DFT results

crystal	symmetry	method	result
monoclinic RbTeSe	#5	r2SCAN+rVV10	nearest neighbours (Te–Se) 2.55 Å; nearest neighbours (Rb–Se) 3.46 Å
monoclinic Na2InPuBr8	#10	r2SCAN+rVV10	nearest neighbours (In–Br) 2.62 Å; nearest neighbours (Pu–Br) 2.80 Å; nearest neighbours (Na–Br) 2.86 Å
hexagonal Gd3Ni8Sn4	#186	r²SCAN	nearest neighbours (Ni–Ni) 2.40 Å; nearest neighbours (Ni–Sn) 2.55 Å; nearest neighbours (Gd–Ni) 3.06 Å
MgZnSi2O6 orthopyroxene	-	r²SCAN	nearest neighbours (Si–O) 1.61 Å; nearest neighbours (Zn–O) 1.93 Å; nearest neighbours (Mg–O) 2.03 Å
monoclinic Li2Cu2TiTe4	#12	r2SCAN+rVV10	nearest neighbours (Cu–Te) 2.59 Å; nearest neighbours (Li–Cu) 2.80 Å; nearest neighbours (Ti–Te) 2.81 Å
empressite (AgTe)	-	r2SCAN+rVV10	nearest neighbours (Ag–Te) 2.80 Å
tetragonal NH4AgCl3	#115	r²SCAN	nearest neighbours (N–H) 1.03 Å; nearest neighbours (H–Cl) 2.50 Å; nearest neighbours (Ag–Cl) 2.51 Å
orthorhombic Au4ICl3	#35	r2SCAN+rVV10	nearest neighbours (Au–Cl) 2.33 Å; nearest neighbours (Au–I) 2.59 Å
trigonal Y3Te2S	#164	r2SCAN+rVV10	nearest neighbours (Y–S) 2.76 Å; nearest neighbours (Y–Te) 3.06 Å
monoclinic La4MnZn	#12	r²SCAN	nearest neighbours (Mn–Mn) 2.59 Å; nearest neighbours (La–Zn) 3.00 Å
Nb2NiPd9	P4/mmm	r²SCAN	nearest neighbours (Nb–Pd) 2.67 Å; nearest neighbours (Pd–Pd) 2.75 Å; nearest neighbours (Ni–Pd) 2.77 Å
NbFeNi2	I4/mmm	r²SCAN	nearest neighbours (Nb–Fe) 2.58 Å; nearest neighbours (Ni–Ni) 2.58 Å
cubic Sc6Ga2CO	#225	r²SCAN	nearest neighbours (Sc–C) 2.19 Å; nearest neighbours (Sc–O) 2.21 Å; nearest neighbours (Sc–Ga) 3.11 Å
monoclinic La5Sn3N	#12	r²SCAN	nearest neighbours (La–N) 2.61 Å; nearest neighbours (La–Sn) 3.30 Å
orthorhombic inverse perovskite Ca3GeO	#62	r²SCAN	nearest neighbours (Ca–O) 2.37 Å; nearest neighbours (Ca–Ge) 3.09 Å
monoclinic BiIn2SnSe4	#10	r2SCAN+rVV10	nearest neighbours (Bi–Se) 2.97 Å; nearest neighbours (In–Se) 2.99 Å; nearest neighbours (Sn–Se) 2.99 Å